crystal & symmetry & theory & ΔH_mix relative to Ba3La4O9 (R3) and Sr3La4O9 (R3) [meV/atom] \\
\hline
rhombohedral La4SrBa2O9 & R3 & DFT-r2SCAN & -2.469 \\